According to Boltzmann equation in r2SCAN+rVV10, with S's mass set to 127.6, monoclinic Cu2SiS3 (temperature: 300, mass of: S, mass: 127.6) has a κl,avg (300 K, BTE, r2SCAN, mass of one element modified) of 4.91 W m⁻¹ K⁻¹, a largest principal value of the r2SCAN BTE lattice thermal conductivity tensor at 300 K with the mass of one element artificially altered of 5.42 W m⁻¹ K⁻¹, a r2SCAN BTE phonon thermal conductivity κph in the direction of poorest heat conduction at 300 K, with one element assigned a different mass of 4.55 W m⁻¹ K⁻¹, a κL,max/κL,min at 300 K (r²SCAN, BTE, mass of one element modified) of 1.19, an isotopically pure average lattice thermal conductivity at 300 K (r2SCAN, BTE, one element's mass changed) of 4.95 W m⁻¹ K⁻¹ and a r²SCAN BTE mode-averaged phonon linewidth normalized by frequency at 300 K with mass substitution on one element of 2.17 %.
At the Boltzmann equation in r2SCAN+rVV10, with Si's mass set to 118.7 level, Ag2CdSiTe4 (I-42m) (temperature: 300, mass of: Si, mass: 118.7) shows a κl,avg (300 K, BTE, r2SCAN, mass of one element modified) of 0.83 W m⁻¹ K⁻¹, a largest principal value of the r2SCAN BTE lattice thermal conductivity tensor at 300 K with the mass of one element artificially altered of 0.89 W m⁻¹ K⁻¹, a r2SCAN BTE phonon thermal conductivity κph in the direction of poorest heat conduction at 300 K, with one element assigned a different mass of 0.71 W m⁻¹ K⁻¹, a κL,max/κL,min at 300 K (r²SCAN, BTE, mass of one element modified) of 1.25, an isotopically pure average lattice thermal conductivity at 300 K (r2SCAN, BTE, one element's mass changed) of 0.84 W m⁻¹ K⁻¹ and a r²SCAN BTE mode-averaged phonon linewidth normalized by frequency at 300 K with mass substitution on one element of 5.25 %.
At the Boltzmann equation in r2SCAN, with Pd's mass set to 27 level, half-Heusler BiPdLa (temperature: 300, mass of: Pd, mass: 27.0) shows a κl,avg (300 K, BTE, r2SCAN, mass of one element modified) of 4.67 W m⁻¹ K⁻¹, a largest principal value of the r2SCAN BTE lattice thermal conductivity tensor at 300 K with the mass of one element artificially altered of 4.67 W m⁻¹ K⁻¹, a r2SCAN BTE phonon thermal conductivity κph in the direction of poorest heat conduction at 300 K, with one element assigned a different mass of 4.67 W m⁻¹ K⁻¹, a κL,max/κL,min at 300 K (r²SCAN, BTE, mass of one element modified) of 1.00, an isotopically pure average lattice thermal conductivity at 300 K (r2SCAN, BTE, one element's mass changed) of 4.67 W m⁻¹ K⁻¹ and a r²SCAN BTE mode-averaged phonon linewidth normalized by frequency at 300 K with mass substitution on one element of 2.40 %.
According to Boltzmann equation in r2SCAN, with O's mass set to 4, SrBa2TeO6 (R-3, rhombohedral) (temperature: 300, mass of: O, mass: 4.0) has a κl,avg (300 K, BTE, r2SCAN, mass of one element modified) of 1.25 W m⁻¹ K⁻¹, a largest principal value of the r2SCAN BTE lattice thermal conductivity tensor at 300 K with the mass of one element artificially altered of 1.39 W m⁻¹ K⁻¹, a r2SCAN BTE phonon thermal conductivity κph in the direction of poorest heat conduction at 300 K, with one element assigned a different mass of 1.19 W m⁻¹ K⁻¹, a κL,max/κL,min at 300 K (r²SCAN, BTE, mass of one element modified) of 1.17, an isotopically pure average lattice thermal conductivity at 300 K (r2SCAN, BTE, one element's mass changed) of 1.26 W m⁻¹ K⁻¹ and a r²SCAN BTE mode-averaged phonon linewidth normalized by frequency at 300 K with mass substitution on one element of 7.45 %.
At the Boltzmann equation in r2SCAN, with Cs's mass set to 204 level, Cs2Pt3Se4 (Fmmm) (temperature: 300, mass of: Cs, mass: 204.0) shows a κl,avg (300 K, BTE, r2SCAN, mass of one element modified) of 1.74 W m⁻¹ K⁻¹, a largest principal value of the r2SCAN BTE lattice thermal conductivity tensor at 300 K with the mass of one element artificially altered of 2.59 W m⁻¹ K⁻¹, a r2SCAN BTE phonon thermal conductivity κph in the direction of poorest heat conduction at 300 K, with one element assigned a different mass of 0.27 W m⁻¹ K⁻¹, a κL,max/κL,min at 300 K (r²SCAN, BTE, mass of one element modified) of 9.56, an isotopically pure average lattice thermal conductivity at 300 K (r2SCAN, BTE, one element's mass changed) of 1.76 W m⁻¹ K⁻¹ and a r²SCAN BTE mode-averaged phonon linewidth normalized by frequency at 300 K with mass substitution on one element of 1.45 %.
According to Boltzmann equation in r2SCAN, with Se's mass set to 32.1, Zn5SeS4 (I-4, tetragonal) (temperature: 300, mass of: Se, mass: 32.1) has a κl,avg (300 K, BTE, r2SCAN, mass of one element modified) of 33.01 W m⁻¹ K⁻¹, a largest principal value of the r2SCAN BTE lattice thermal conductivity tensor at 300 K with the mass of one element artificially altered of 33.77 W m⁻¹ K⁻¹, a r2SCAN BTE phonon thermal conductivity κph in the direction of poorest heat conduction at 300 K, with one element assigned a different mass of 31.50 W m⁻¹ K⁻¹, a κL,max/κL,min at 300 K (r²SCAN, BTE, mass of one element modified) of 1.07, an isotopically pure average lattice thermal conductivity at 300 K (r2SCAN, BTE, one element's mass changed) of 36.08 W m⁻¹ K⁻¹ and a r²SCAN BTE mode-averaged phonon linewidth normalized by frequency at 300 K with mass substitution on one element of 1.76 %.
According to Boltzmann equation in r2SCAN, with Al's mass set to 72.6, Al6Ge5 (R-3c, rhombohedral) (temperature: 300, mass of: Al, mass: 72.6) has a κl,avg (300 K, BTE, r2SCAN, mass of one element modified) of 4.21 W m⁻¹ K⁻¹, a largest principal value of the r2SCAN BTE lattice thermal conductivity tensor at 300 K with the mass of one element artificially altered of 4.51 W m⁻¹ K⁻¹, a r2SCAN BTE phonon thermal conductivity κph in the direction of poorest heat conduction at 300 K, with one element assigned a different mass of 4.06 W m⁻¹ K⁻¹, a κL,max/κL,min at 300 K (r²SCAN, BTE, mass of one element modified) of 1.11, an isotopically pure average lattice thermal conductivity at 300 K (r2SCAN, BTE, one element's mass changed) of 4.23 W m⁻¹ K⁻¹ and a r²SCAN BTE mode-averaged phonon linewidth normalized by frequency at 300 K with mass substitution on one element of 2.80 %.
At the Boltzmann equation in r2SCAN, with Ba's mass set to 23 level, BaNa2Si2O6 (P21, monoclinic) (temperature: 300, mass of: Ba, mass: 23.0) shows a κl,avg (300 K, BTE, r2SCAN, mass of one element modified) of 1.73 W m⁻¹ K⁻¹, a largest principal value of the r2SCAN BTE lattice thermal conductivity tensor at 300 K with the mass of one element artificially altered of 2.50 W m⁻¹ K⁻¹, a r2SCAN BTE phonon thermal conductivity κph in the direction of poorest heat conduction at 300 K, with one element assigned a different mass of 1.15 W m⁻¹ K⁻¹, a κL,max/κL,min at 300 K (r²SCAN, BTE, mass of one element modified) of 2.18, an isotopically pure average lattice thermal conductivity at 300 K (r2SCAN, BTE, one element's mass changed) of 1.73 W m⁻¹ K⁻¹ and a r²SCAN BTE mode-averaged phonon linewidth normalized by frequency at 300 K with mass substitution on one element of 4.04 %.
According to Boltzmann equation in r2SCAN, with O's mass set to 45.2, antifluorite potassium oxide (temperature: 300, mass of: O, mass: 45.2) has a κl,avg (300 K, BTE, r2SCAN, mass of one element modified) of 2.65 W m⁻¹ K⁻¹, a largest principal value of the r2SCAN BTE lattice thermal conductivity tensor at 300 K with the mass of one element artificially altered of 2.65 W m⁻¹ K⁻¹, a r2SCAN BTE phonon thermal conductivity κph in the direction of poorest heat conduction at 300 K, with one element assigned a different mass of 2.65 W m⁻¹ K⁻¹, a κL,max/κL,min at 300 K (r²SCAN, BTE, mass of one element modified) of 1.00, an isotopically pure average lattice thermal conductivity at 300 K (r2SCAN, BTE, one element's mass changed) of 2.66 W m⁻¹ K⁻¹ and a r²SCAN BTE mode-averaged phonon linewidth normalized by frequency at 300 K with mass substitution on one element of 6.30 %.
According to Boltzmann equation in r2SCAN, with Al's mass set to 69.7, andalusite (Al2SiO5) (temperature: 300, mass of: Al, mass: 69.7) has a κl,avg (300 K, BTE, r2SCAN, mass of one element modified) of 10.47 W m⁻¹ K⁻¹, a largest principal value of the r2SCAN BTE lattice thermal conductivity tensor at 300 K with the mass of one element artificially altered of 12.53 W m⁻¹ K⁻¹, a r2SCAN BTE phonon thermal conductivity κph in the direction of poorest heat conduction at 300 K, with one element assigned a different mass of 7.51 W m⁻¹ K⁻¹, a κL,max/κL,min at 300 K (r²SCAN, BTE, mass of one element modified) of 1.67, an isotopically pure average lattice thermal conductivity at 300 K (r2SCAN, BTE, one element's mass changed) of 10.50 W m⁻¹ K⁻¹ and a r²SCAN BTE mode-averaged phonon linewidth normalized by frequency at 300 K with mass substitution on one element of 1.93 %.
At the Boltzmann equation in r2SCAN, with Lu's mass set to 66 level, GaZn3LuO6 (R3m, rhombohedral) (temperature: 300, mass of: Lu, mass: 66.0) shows a κl,avg (300 K, BTE, r2SCAN, mass of one element modified) of 18.32 W m⁻¹ K⁻¹, a largest principal value of the r2SCAN BTE lattice thermal conductivity tensor at 300 K with the mass of one element artificially altered of 22.61 W m⁻¹ K⁻¹, a r2SCAN BTE phonon thermal conductivity κph in the direction of poorest heat conduction at 300 K, with one element assigned a different mass of 9.75 W m⁻¹ K⁻¹, a κL,max/κL,min at 300 K (r²SCAN, BTE, mass of one element modified) of 2.32, an isotopically pure average lattice thermal conductivity at 300 K (r2SCAN, BTE, one element's mass changed) of 19.02 W m⁻¹ K⁻¹ and a r²SCAN BTE mode-averaged phonon linewidth normalized by frequency at 300 K with mass substitution on one element of 1.40 %.
At the Boltzmann equation in r2SCAN, with La's mass set to 23 level, GaLaTeO6 (P-31c, trigonal) (temperature: 300, mass of: La, mass: 23.0) shows a κl,avg (300 K, BTE, r2SCAN, mass of one element modified) of 9.35 W m⁻¹ K⁻¹, a largest principal value of the r2SCAN BTE lattice thermal conductivity tensor at 300 K with the mass of one element artificially altered of 10.59 W m⁻¹ K⁻¹, a r2SCAN BTE phonon thermal conductivity κph in the direction of poorest heat conduction at 300 K, with one element assigned a different mass of 6.85 W m⁻¹ K⁻¹, a κL,max/κL,min at 300 K (r²SCAN, BTE, mass of one element modified) of 1.54, an isotopically pure average lattice thermal conductivity at 300 K (r2SCAN, BTE, one element's mass changed) of 9.42 W m⁻¹ K⁻¹ and a r²SCAN BTE mode-averaged phonon linewidth normalized by frequency at 300 K with mass substitution on one element of 1.72 %.
At the Boltzmann equation in r2SCAN+rVV10, with Mg's mass set to 112.4 level, CdMg2Te3 (Imm2, orthorhombic) (temperature: 300, mass of: Mg, mass: 112.4) shows a κl,avg (300 K, BTE, r2SCAN, mass of one element modified) of 6.28 W m⁻¹ K⁻¹, a largest principal value of the r2SCAN BTE lattice thermal conductivity tensor at 300 K with the mass of one element artificially altered of 6.62 W m⁻¹ K⁻¹, a r2SCAN BTE phonon thermal conductivity κph in the direction of poorest heat conduction at 300 K, with one element assigned a different mass of 6.07 W m⁻¹ K⁻¹, a κL,max/κL,min at 300 K (r²SCAN, BTE, mass of one element modified) of 1.09, an isotopically pure average lattice thermal conductivity at 300 K (r2SCAN, BTE, one element's mass changed) of 6.44 W m⁻¹ K⁻¹ and a r²SCAN BTE mode-averaged phonon linewidth normalized by frequency at 300 K with mass substitution on one element of 1.69 %.
At the Boltzmann equation in r2SCAN, with Al's mass set to 142.4 level, Sr3Al3N5 (P-1) (temperature: 300, mass of: Al, mass: 142.4) shows a κl,avg (300 K, BTE, r2SCAN, mass of one element modified) of 5.67 W m⁻¹ K⁻¹, a largest principal value of the r2SCAN BTE lattice thermal conductivity tensor at 300 K with the mass of one element artificially altered of 6.77 W m⁻¹ K⁻¹, a r2SCAN BTE phonon thermal conductivity κph in the direction of poorest heat conduction at 300 K, with one element assigned a different mass of 4.99 W m⁻¹ K⁻¹, a κL,max/κL,min at 300 K (r²SCAN, BTE, mass of one element modified) of 1.36, an isotopically pure average lattice thermal conductivity at 300 K (r2SCAN, BTE, one element's mass changed) of 5.68 W m⁻¹ K⁻¹ and a r²SCAN BTE mode-averaged phonon linewidth normalized by frequency at 300 K with mass substitution on one element of 1.33 %.
At the Boltzmann equation in r2SCAN, with O's mass set to 45 level, Sc2InO (P63/mmc) (temperature: 300, mass of: O, mass: 45.0) (remark: without scattering by electrons; metallic, and in good metals electrons carry most of the heat; the lattice part leaves out scattering by electrons, so may be too high) shows a κl,avg (300 K, BTE, r2SCAN, mass of one element modified) of 9.37 W m⁻¹ K⁻¹, a largest principal value of the r2SCAN BTE lattice thermal conductivity tensor at 300 K with the mass of one element artificially altered of 10.94 W m⁻¹ K⁻¹, a r2SCAN BTE phonon thermal conductivity κph in the direction of poorest heat conduction at 300 K, with one element assigned a different mass of 6.21 W m⁻¹ K⁻¹, a κL,max/κL,min at 300 K (r²SCAN, BTE, mass of one element modified) of 1.76, an isotopically pure average lattice thermal conductivity at 300 K (r2SCAN, BTE, one element's mass changed) of 9.39 W m⁻¹ K⁻¹ and a κL along a at 300 K (BTE, r2SCAN, one element's mass modified) of 10.94 W m⁻¹ K⁻¹.
According to Boltzmann equation in r2SCAN, with O's mass set to 12, GaZn2O2N (Cmc21, orthorhombic) (temperature: 300, mass of: O, mass: 12.0) has a κl,avg (300 K, BTE, r2SCAN, mass of one element modified) of 39.30 W m⁻¹ K⁻¹, a largest principal value of the r2SCAN BTE lattice thermal conductivity tensor at 300 K with the mass of one element artificially altered of 43.66 W m⁻¹ K⁻¹, a r2SCAN BTE phonon thermal conductivity κph in the direction of poorest heat conduction at 300 K, with one element assigned a different mass of 35.06 W m⁻¹ K⁻¹, a κL,max/κL,min at 300 K (r²SCAN, BTE, mass of one element modified) of 1.25, an isotopically pure average lattice thermal conductivity at 300 K (r2SCAN, BTE, one element's mass changed) of 42.20 W m⁻¹ K⁻¹ and a r²SCAN BTE mode-averaged phonon linewidth normalized by frequency at 300 K with mass substitution on one element of 0.74 %.
At the Boltzmann equation in r2SCAN, with S's mass set to 79 level, Ga2Ag2Se3S (C2, monoclinic) (temperature: 300, mass of: S, mass: 79.0) shows a κl,avg (300 K, BTE, r2SCAN, mass of one element modified) of 0.57 W m⁻¹ K⁻¹, a largest principal value of the r2SCAN BTE lattice thermal conductivity tensor at 300 K with the mass of one element artificially altered of 0.62 W m⁻¹ K⁻¹, a r2SCAN BTE phonon thermal conductivity κph in the direction of poorest heat conduction at 300 K, with one element assigned a different mass of 0.48 W m⁻¹ K⁻¹, a κL,max/κL,min at 300 K (r²SCAN, BTE, mass of one element modified) of 1.29, an isotopically pure average lattice thermal conductivity at 300 K (r2SCAN, BTE, one element's mass changed) of 0.57 W m⁻¹ K⁻¹ and a r²SCAN BTE mode-averaged phonon linewidth normalized by frequency at 300 K with mass substitution on one element of 5.29 %.
According to Boltzmann equation in r2SCAN+rVV10, with Po's mass set to 79, Al2Mg2Po5 (P-3m1, trigonal) (temperature: 300, mass of: Po, mass: 79.0) has a κl,avg (300 K, BTE, r2SCAN, mass of one element modified) of 2.31 W m⁻¹ K⁻¹, a largest principal value of the r2SCAN BTE lattice thermal conductivity tensor at 300 K with the mass of one element artificially altered of 3.02 W m⁻¹ K⁻¹, a r2SCAN BTE phonon thermal conductivity κph in the direction of poorest heat conduction at 300 K, with one element assigned a different mass of 0.89 W m⁻¹ K⁻¹, a κL,max/κL,min at 300 K (r²SCAN, BTE, mass of one element modified) of 3.40, an isotopically pure average lattice thermal conductivity at 300 K (r2SCAN, BTE, one element's mass changed) of 2.31 W m⁻¹ K⁻¹ and a r²SCAN BTE mode-averaged phonon linewidth normalized by frequency at 300 K with mass substitution on one element of 3.75 %.
At the Boltzmann equation in r2SCAN, with N's mass set to 28 level, WZr3N6 (Cmc21, orthorhombic) (temperature: 300, mass of: N, mass: 28.0) shows a κl,avg (300 K, BTE, r2SCAN, mass of one element modified) of 4.88 W m⁻¹ K⁻¹, a largest principal value of the r2SCAN BTE lattice thermal conductivity tensor at 300 K with the mass of one element artificially altered of 5.78 W m⁻¹ K⁻¹, a r2SCAN BTE phonon thermal conductivity κph in the direction of poorest heat conduction at 300 K, with one element assigned a different mass of 3.56 W m⁻¹ K⁻¹, a κL,max/κL,min at 300 K (r²SCAN, BTE, mass of one element modified) of 1.62, an isotopically pure average lattice thermal conductivity at 300 K (r2SCAN, BTE, one element's mass changed) of 4.91 W m⁻¹ K⁻¹ and a r²SCAN BTE mode-averaged phonon linewidth normalized by frequency at 300 K with mass substitution on one element of 1.60 %.
According to Boltzmann equation in r2SCAN, with Tb's mass set to 138.9, Tb2C2Te (C2/c, monoclinic) (temperature: 300, grain: 20, mass of: Tb, mass: 138.9) (remark: without scattering by electrons; metallic, and in good metals electrons carry most of the heat; the lattice part leaves out scattering by electrons, so may be too high) has a κl,avg (300 K, BTE, r2SCAN, mass of one element modified) of 2.50 W m⁻¹ K⁻¹, a largest principal value of the r2SCAN BTE lattice thermal conductivity tensor at 300 K with the mass of one element artificially altered of 3.19 W m⁻¹ K⁻¹, a r2SCAN BTE phonon thermal conductivity κph in the direction of poorest heat conduction at 300 K, with one element assigned a different mass of 1.98 W m⁻¹ K⁻¹, a κL,max/κL,min at 300 K (r²SCAN, BTE, mass of one element modified) of 1.61, an isotopically pure average lattice thermal conductivity at 300 K (r2SCAN, BTE, one element's mass changed) of 2.53 W m⁻¹ K⁻¹ and a κL along a at 300 K (BTE, r2SCAN, one element's mass modified) of 3.03 W m⁻¹ K⁻¹.
At the Boltzmann equation in r2SCAN+rVV10, with Cs's mass set to 39.1 level, SnK2CsTe3 (P21/c, monoclinic) (temperature: 300, mass of: Cs, mass: 39.1) shows a κl,avg (300 K, BTE, r2SCAN, mass of one element modified) of 0.24 W m⁻¹ K⁻¹, a largest principal value of the r2SCAN BTE lattice thermal conductivity tensor at 300 K with the mass of one element artificially altered of 0.28 W m⁻¹ K⁻¹, a r2SCAN BTE phonon thermal conductivity κph in the direction of poorest heat conduction at 300 K, with one element assigned a different mass of 0.22 W m⁻¹ K⁻¹, a κL,max/κL,min at 300 K (r²SCAN, BTE, mass of one element modified) of 1.27, an isotopically pure average lattice thermal conductivity at 300 K (r2SCAN, BTE, one element's mass changed) of 0.25 W m⁻¹ K⁻¹ and a r²SCAN BTE mode-averaged phonon linewidth normalized by frequency at 300 K with mass substitution on one element of 7.50 %.
According to Boltzmann equation in r2SCAN, with Zn's mass set to 112.4, Be3ZnTe4 (P-43m, cubic) (temperature: 300, mass of: Zn, mass: 112.4) has a κl,avg (300 K, BTE, r2SCAN, mass of one element modified) of 17.95 W m⁻¹ K⁻¹, a largest principal value of the r2SCAN BTE lattice thermal conductivity tensor at 300 K with the mass of one element artificially altered of 17.95 W m⁻¹ K⁻¹, a r2SCAN BTE phonon thermal conductivity κph in the direction of poorest heat conduction at 300 K, with one element assigned a different mass of 17.95 W m⁻¹ K⁻¹, a κL,max/κL,min at 300 K (r²SCAN, BTE, mass of one element modified) of 1.00, an isotopically pure average lattice thermal conductivity at 300 K (r2SCAN, BTE, one element's mass changed) of 20.16 W m⁻¹ K⁻¹ and a r²SCAN BTE mode-averaged phonon linewidth normalized by frequency at 300 K with mass substitution on one element of 0.49 %.
At the Boltzmann equation in r2SCAN+rVV10, with S's mass set to 79 level, AlZnAsS (R3m, rhombohedral) (temperature: 300, mass of: S, mass: 79.0) shows a κl,avg (300 K, BTE, r2SCAN, mass of one element modified) of 15.81 W m⁻¹ K⁻¹, a largest principal value of the r2SCAN BTE lattice thermal conductivity tensor at 300 K with the mass of one element artificially altered of 16.12 W m⁻¹ K⁻¹, a r2SCAN BTE phonon thermal conductivity κph in the direction of poorest heat conduction at 300 K, with one element assigned a different mass of 15.19 W m⁻¹ K⁻¹, a κL,max/κL,min at 300 K (r²SCAN, BTE, mass of one element modified) of 1.06, an isotopically pure average lattice thermal conductivity at 300 K (r2SCAN, BTE, one element's mass changed) of 16.08 W m⁻¹ K⁻¹ and a r²SCAN BTE mode-averaged phonon linewidth normalized by frequency at 300 K with mass substitution on one element of 0.97 %.
According to Boltzmann equation in r2SCAN, with Zn's mass set to 121.8, SnZn2SiSb4 (I-4, tetragonal) (temperature: 300, mass of: Zn, mass: 121.8) has a κl,avg (300 K, BTE, r2SCAN, mass of one element modified) of 8.34 W m⁻¹ K⁻¹, a largest principal value of the r2SCAN BTE lattice thermal conductivity tensor at 300 K with the mass of one element artificially altered of 8.68 W m⁻¹ K⁻¹, a r2SCAN BTE phonon thermal conductivity κph in the direction of poorest heat conduction at 300 K, with one element assigned a different mass of 7.67 W m⁻¹ K⁻¹, a κL,max/κL,min at 300 K (r²SCAN, BTE, mass of one element modified) of 1.13, an isotopically pure average lattice thermal conductivity at 300 K (r2SCAN, BTE, one element's mass changed) of 8.56 W m⁻¹ K⁻¹ and a r²SCAN BTE mode-averaged phonon linewidth normalized by frequency at 300 K with mass substitution on one element of 0.93 %.
According to Boltzmann equation in r2SCAN+rVV10, with Ge's mass set to 118.7, Cd2Ge2As3P (C2, monoclinic) (temperature: 300, mass of: Ge, mass: 118.7) has a κl,avg (300 K, BTE, r2SCAN, mass of one element modified) of 8.24 W m⁻¹ K⁻¹, a largest principal value of the r2SCAN BTE lattice thermal conductivity tensor at 300 K with the mass of one element artificially altered of 8.43 W m⁻¹ K⁻¹, a r2SCAN BTE phonon thermal conductivity κph in the direction of poorest heat conduction at 300 K, with one element assigned a different mass of 7.96 W m⁻¹ K⁻¹, a κL,max/κL,min at 300 K (r²SCAN, BTE, mass of one element modified) of 1.06, an isotopically pure average lattice thermal conductivity at 300 K (r2SCAN, BTE, one element's mass changed) of 8.38 W m⁻¹ K⁻¹ and a r²SCAN BTE mode-averaged phonon linewidth normalized by frequency at 300 K with mass substitution on one element of 1.20 %.
At the Boltzmann equation in r2SCAN+rVV10, with As's mass set to 121.8 level, chalcopyrite BeSiAs2 (temperature: 300, mass of: As, mass: 121.8) shows a κl,avg (300 K, BTE, r2SCAN, mass of one element modified) of 117.50 W m⁻¹ K⁻¹, a largest principal value of the r2SCAN BTE lattice thermal conductivity tensor at 300 K with the mass of one element artificially altered of 118.01 W m⁻¹ K⁻¹, a r2SCAN BTE phonon thermal conductivity κph in the direction of poorest heat conduction at 300 K, with one element assigned a different mass of 117.24 W m⁻¹ K⁻¹, a κL,max/κL,min at 300 K (r²SCAN, BTE, mass of one element modified) of 1.01, an isotopically pure average lattice thermal conductivity at 300 K (r2SCAN, BTE, one element's mass changed) of 118.21 W m⁻¹ K⁻¹ and a r²SCAN BTE mode-averaged phonon linewidth normalized by frequency at 300 K with mass substitution on one element of 0.14 %.
According to Boltzmann equation in r2SCAN, with Sr's mass set to 40.1, Ta2Sr4O9 (P-3c1, trigonal) (temperature: 300, mass of: Sr, mass: 40.1) has a κl,avg (300 K, BTE, r2SCAN, mass of one element modified) of 2.31 W m⁻¹ K⁻¹, a largest principal value of the r2SCAN BTE lattice thermal conductivity tensor at 300 K with the mass of one element artificially altered of 2.57 W m⁻¹ K⁻¹, a r2SCAN BTE phonon thermal conductivity κph in the direction of poorest heat conduction at 300 K, with one element assigned a different mass of 2.18 W m⁻¹ K⁻¹, a κL,max/κL,min at 300 K (r²SCAN, BTE, mass of one element modified) of 1.18, an isotopically pure average lattice thermal conductivity at 300 K (r2SCAN, BTE, one element's mass changed) of 2.33 W m⁻¹ K⁻¹ and a r²SCAN BTE mode-averaged phonon linewidth normalized by frequency at 300 K with mass substitution on one element of 3.69 %.
At the Boltzmann equation in r2SCAN, with Mg's mass set to 65.4 level, MgZnO2 (Pna21) (temperature: 300, mass of: Mg, mass: 65.4) shows a κl,avg (300 K, BTE, r2SCAN, mass of one element modified) of 42.02 W m⁻¹ K⁻¹, a largest principal value of the r2SCAN BTE lattice thermal conductivity tensor at 300 K with the mass of one element artificially altered of 44.88 W m⁻¹ K⁻¹, a r2SCAN BTE phonon thermal conductivity κph in the direction of poorest heat conduction at 300 K, with one element assigned a different mass of 40.03 W m⁻¹ K⁻¹, a κL,max/κL,min at 300 K (r²SCAN, BTE, mass of one element modified) of 1.12, an isotopically pure average lattice thermal conductivity at 300 K (r2SCAN, BTE, one element's mass changed) of 47.46 W m⁻¹ K⁻¹ and a r²SCAN BTE mode-averaged phonon linewidth normalized by frequency at 300 K with mass substitution on one element of 0.72 %.
According to Boltzmann equation in r2SCAN+rVV10, with As's mass set to 31, Sr2AsCl (R-3m) (temperature: 300, mass of: As, mass: 31.0) has a κl,avg (300 K, BTE, r2SCAN, mass of one element modified) of 1.84 W m⁻¹ K⁻¹, a largest principal value of the r2SCAN BTE lattice thermal conductivity tensor at 300 K with the mass of one element artificially altered of 2.11 W m⁻¹ K⁻¹, a r2SCAN BTE phonon thermal conductivity κph in the direction of poorest heat conduction at 300 K, with one element assigned a different mass of 1.30 W m⁻¹ K⁻¹, a κL,max/κL,min at 300 K (r²SCAN, BTE, mass of one element modified) of 1.62, an isotopically pure average lattice thermal conductivity at 300 K (r2SCAN, BTE, one element's mass changed) of 1.84 W m⁻¹ K⁻¹ and a r²SCAN BTE mode-averaged phonon linewidth normalized by frequency at 300 K with mass substitution on one element of 3.25 %.
At the Boltzmann equation in r2SCAN, with Ag's mass set to 63.5 level, InMg2AgS4 (Pmn21, orthorhombic) (temperature: 300, mass of: Ag, mass: 63.5) shows a κl,avg (300 K, BTE, r2SCAN, mass of one element modified) of 3.47 W m⁻¹ K⁻¹, a largest principal value of the r2SCAN BTE lattice thermal conductivity tensor at 300 K with the mass of one element artificially altered of 3.82 W m⁻¹ K⁻¹, a r2SCAN BTE phonon thermal conductivity κph in the direction of poorest heat conduction at 300 K, with one element assigned a different mass of 3.05 W m⁻¹ K⁻¹, a κL,max/κL,min at 300 K (r²SCAN, BTE, mass of one element modified) of 1.25, an isotopically pure average lattice thermal conductivity at 300 K (r2SCAN, BTE, one element's mass changed) of 3.50 W m⁻¹ K⁻¹ and a r²SCAN BTE mode-averaged phonon linewidth normalized by frequency at 300 K with mass substitution on one element of 2.09 %.
At the Boltzmann equation in r2SCAN+D4, with Si's mass set to 72.6 level, SiTe (Cmc21) (temperature: 300, mass of: Si, mass: 72.6) shows a κl,avg (300 K, BTE, r2SCAN, mass of one element modified) of 8.82 W m⁻¹ K⁻¹, a largest principal value of the r2SCAN BTE lattice thermal conductivity tensor at 300 K with the mass of one element artificially altered of 12.65 W m⁻¹ K⁻¹, a r2SCAN BTE phonon thermal conductivity κph in the direction of poorest heat conduction at 300 K, with one element assigned a different mass of 1.20 W m⁻¹ K⁻¹, a κL,max/κL,min at 300 K (r²SCAN, BTE, mass of one element modified) of 10.56, an isotopically pure average lattice thermal conductivity at 300 K (r2SCAN, BTE, one element's mass changed) of 9.06 W m⁻¹ K⁻¹ and a r²SCAN BTE mode-averaged phonon linewidth normalized by frequency at 300 K with mass substitution on one element of 0.81 %.
At the Boltzmann equation in r2SCAN+D4, with Cl's mass set to 1 level, GeCl (R-3m, rhombohedral) (temperature: 300, mass of: Cl, mass: 1.0) shows a κl,avg (300 K, BTE, r2SCAN, mass of one element modified) of 5.02 W m⁻¹ K⁻¹, a largest principal value of the r2SCAN BTE lattice thermal conductivity tensor at 300 K with the mass of one element artificially altered of 6.85 W m⁻¹ K⁻¹, an isotopically pure average lattice thermal conductivity at 300 K (r2SCAN, BTE, one element's mass changed) of 5.14 W m⁻¹ K⁻¹, a r²SCAN BTE mode-averaged phonon linewidth normalized by frequency at 300 K with mass substitution on one element of 7.30 %, a wave-like tunneling fraction of the lattice thermal conductivity at 300 K from the Boltzmann transport equation in r2SCAN with the mass of one element altered of 6.00 % and a four-phonon scattering fraction for heat-carrying modes at 300 K from the Boltzmann transport equation with r2SCAN and an altered atomic mass for one element of 30.0 %.